At the r²SCAN level, Bi solute in nickel monoaluminide (No. 221) (rich limits set by the pure elements or spontaneous vacancies, ignoring other compounds) (remark: this method missed its lab check; may not be converged with the cell's size; this route is in doubt) shows an activation energy for Ni-vacancy-mediated diffusion at equilibrium under Ni-rich conditions, referenced to the most stable site of 6.04 eV and an Al-rich equilibrium activation enthalpy of diffusion via V_Ni, with its most stable site as the zero of energy of 2.87 eV.
At the r2SCAN+rVV10 level, 3% biaxially expanded Al(111) shows a work function of 4.02 eV.
At the RPBE at r2SCAN's lattice level, a defect pair of a Li dopant on an Al site and a C dopant on a N site in aluminium nitride (charge -2, C3v symmetry) shows an average distance between the defect C atom and 3 neighboring Al atoms of 1.891 angstrom and an average distance between the defect Li atom and 3 neighboring N atoms of 1.977 angstrom.
According to LAK on r2SCAN geometries, a Zn atom (bonded to 4 O at 1.96 to 2.04 Å) in amorphous gallium zinc oxide with an atomic Ga:Zn ratio of 1:5 (defect-free, quenched sample 7) (remark: such values missed their lab check; a learned potential made the glass) has a QCC C_Q for Zn-67 of 16.7 MHz.
According to HSE06-D3(BJ)//r2SCAN+rVV10, the etch step Cl(g) → Cl (on its neighbour Si), with none of the surface's bonds parted (the first reaction of Cl• near the Si-Si back bond of (*GeCl)(*Si)2SiCl) on Si0.5Ge0.5(100)-(2×1), with one Cl on each dimer atom (near the site: one Si atom starts bonded to Si at 2.35, Ge at 2.38, Ge at 2.40, Ge at 2.40 Å, 1.22 nm² cell) (remark: this method missed its lab check on barriers; another bond may react more easily; its electronic state is in doubt; one random arrangement of the alloy; semilocal DFT tends to lower or remove radicals' barriers; the etchant has already bound at the start; the saddle may be that of another motion) has an activation energy from the initial state of 0.00 eV.
According to dielectric-dependent range-separated hybrid r2SCAN, vanadium on Mo's site in free-standing monolayer MoSi2N4 (remark: a charge is only barely stable) has a most stable charge state for EF at midgap of -1 e, a maximum stable defect charge q_max of 1 e and a lowest thermodynamically stable charge state of -1 e.
According to HSE06 on r2SCAN geometries, a Zn atom (bonded to 4 O; 2.92 Å from the defect) at an O vacancy holding two H (charge 0; as two H on metals; the missing O was bonded to 3 In and 1 Zn; nearest metals In at 2.1 Å, In at 2.1 Å, Zn at 2.3 Å, In at 2.5 Å and Zn at 2.9 Å) in amorphous mixed oxide of indium, gallium and zinc in the atomic proportions 3:1:1 (remark: such values missed their lab check; a learned potential made the glass; the sign means little, as η is near 1) has a QCC C_Q for Zn-67 of -20.5 MHz.
According to HSE06 on r2SCAN geometries, an H atom (neighbours Ga at 1.73 Å (which has 4 O), In at 1.92 Å (4 O), In at 2.35 Å (6 O); nearest O at 2.28 and 2.37 Å) at interstitial H (charge -1; as H on metal; nearest metals Ga at 1.7 Å, In at 1.9 Å, In at 2.3 Å, Zn at 3.2 Å and Ga at 3.5 Å) in amorphous In-Ga-Zn oxide (In:Ga:Zn = 3:1:2) (remark: such values missed their lab check, which had only other elements; a learned potential made the glass; usually not the lowest form at this charge) has a ²H quadrupole coupling C_Q (eQV_zz/h) of -0.043 MHz and an EFG tensor asymmetry of 0.87.
At the RPBE//rev-vdW-DF2 level, the reaction Hf(N(CH3)2)2Cp(NH)* → Hf(N(CH3)2)2(Cp)* + NH* on Hf/N-terminated HfN(100) (remark: this method puts whole depositions too far uphill) shows a reaction energy relative to isolated adsorbed species, without coadsorbate interactions of 1.16 eV.
At the HSE06 ΔSCF on r2SCAN+rVV10 geometries level, a C atom (bonded to 3 H and Al; C-Al 1.97 Å) of intact adsorbed AlMe2Cl on amorphous HfO2 with 6.7 F atoms/nm² (coverage 0.84 per nm²) (remark: its lab check passed, but had no case like this; one small patch, and a learned potential made the glass; the surface is metastable, as it has a lower form) shows a BE(C 1s) relative to E_vac of the surface prior to adsorption (single-line experimental calibration) of 288.78 eV.
According to TASK, an Al vacancy near the heterointerface of Al0.5Ga0.5N grown pseudomorphically on GaN(0001) (4.1 Å into the Al0.5Ga0.5N from interface 1, the Ga face, (0001), of GaN against Al0.5Ga0.5N, at a site bonded to 4 N) (remark: one site in one model; the defect moves or rebonds away from this site; a broken-symmetry spin state; the same calculation in HSE06 missed its lab check) has a defect effective U parameter centered on charge state +1 of 0.23 eV.
At the HSE06 on r2SCAN geometries level, the recoil ejection of Cl from the surface of initially bare GaAs(110), then modified (added Cl: 1.5 per nm²) (kick along the outward normal to the Cl atom, which has 1 Cl-Ga bond to the surface and is outermost, 1.35 nm² cell at 0 K) (remark: not checked against measurements) shows an unrelaxed removal energy of neutral Cl (all atoms fixed) of 4.07 eV.
At the r2SCAN+rVV10 level, La/W co-doped tetragonal Hf0.5Zr0.5O2 (P42/nmc) with 12.5% La and 6.25% W on the cation sites (stress-free, one quasi-random Hf13Zr13La4W2O64 cell) (remark: this method missed its lab check; the tetragonal cell is distorted, and is tetragonal only on average) shows an energy difference from the polar Pca2_1 phase, E − E(Pca2_1) of -36.0 meV per formula unit.
According to RPBE//rev-vdW-DF2, the reaction Cu(hfac)(cod)* → Cu(CF3C(O)CC(CF3)O)(cod)* + H* on Al-terminated θ-CuAl2(001) precovered with 13.7 H per nm² (1.83 nm² cell, cod: 1,5-cyclooctadiene, hfac: hexafluoroacetylacetonate) (remark: the surface itself rearranges; the layer rearranges into a higher form than its reference, and a lower one may exist; may include a further rebuilding of the surface) has an Ea,app (from the gas-phase reactant) of 3.21 eV.
According to rev-vdW-DF2 on r2SCAN+rVV10 geometries, the reaction Si-O + H2S → Si-SH + H-O of one molecule with one Si-O bond in BPSG oxide with atomic ratios B/Si = 3/14 and P/Si = 2/14 (simulation cell Si28B6P4O75) (at one 1.61 Å bond picked as typical, with the attacked Si bonded to 4 O, and the leaving O to 2 Si at an angle of 150° to the bond) (remark: not checked against measurements; the glass is a bond-switching model) has an E(pre-reaction complex) − E(empty glass) − E(free molecule) of -0.29 eV.
At the TASK on r2SCAN geometries level, As-doped InGaZnO4 (R3m, 11.1% of In sites substituted, 1.4×10²¹ cm⁻³) (crystal with Ga and Zn in separate layers, periodic array of neutral dopants, at the undoped r2SCAN lattice, site symmetry m, no spin-orbit coupling) (remark: not checked against measurements; another form is close in energy, and other methods may prefer it) shows a centroid of the As p resonance in the conduction band relative to E_VBM of 5.67 eV, a bottom of the As p level in the conduction band (above the valence band edge) of 5.42 eV, an As p level top in the CB, measured from the VBM of 5.94 eV, a percentage filling of the As-p level within the conduction band of 0.0 % and a share on As of the As p level in the conduction band of 36 %.